First-principles data

OH-terminated a-WO3 (4.1 OH/nm²) as a model for tungsten native oxide, bis(cyclopentadienyl)dihydridomolybdenum adsorbed, cell footprint 1.46 nm² by transition-state theory on HSE06-D3(BJ)//r2SCAN+rVV10 (remark: not checked against measurements; one patch of a glass that a learned potential made) => activation energy for molecular desorption from the Arrhenius equation at 250 °C 1.23 eV, decadic logarithm of the molecular desorption rate constant in s⁻¹ at 150 °C 2.9, decadic logarithm of the molecular desorption rate constant in s⁻¹ at 250 °C 5.7, decadic logarithm of the molecular desorption rate constant in s⁻¹ at 350 °C 7.6, decadic logarithm of the molecular desorption rate constant in s⁻¹ at 450 °C 9.0
the reaction WH2Cp2* + H* → WHCp2* + H2* on W(110) by harmonic transition-state theory on r2SCAN+rVV10//rev-vdW-DF2 (remark: the same calculation in rev-vdW-DF2 missed its lab check on barriers; the barrier may be far too high, as the path may not begin at the reactant's lowest pose) => log10(k_f/s⁻¹) at 200 °C, per site at unit coverages -47.8, log10(k_f/s⁻¹) at 300 °C, per site at unit coverages -36.8, log10(k_f/s⁻¹) at 400 °C, per site at unit coverages -29.0, log10 of the reverse rate coefficient in s⁻¹ per surface site at 300 °C, for unit coverages of the reacting species -30.0
HCO adsorbed on Mo(110) precovered with 1.7 PhEt per nm², 1.75 nm² cell, PhEt: ethylbenzene by rev-vdW-DF2 (remark: this method missed its lab check on clean surfaces; the search may have missed a lower arrangement of the layer; the clean surface's cell may differ in width) => E_ads − E_ads(clean surface), positive if weaker -0.01 eV
reactant complex of the gas-phase insertion MoH2Cp2 + SiH2 → MoH(SiH3)Cp2, spin singlet by ωB97X-D3(BJ) => r_Mo–H (bond cleaved in the reaction) 1.75 Å, Mayer bond order of the Mo–H bond broken in the reaction 0.57, Mo-Si bond distance (bond that forms during the reaction) 2.99 Å, Mo–Si Mayer BO (bond made in the reaction) 0.43, Si-H bond distance (bond that forms during the reaction) 1.78 Å, Si–H Mayer BO (bond made in the reaction) 0.34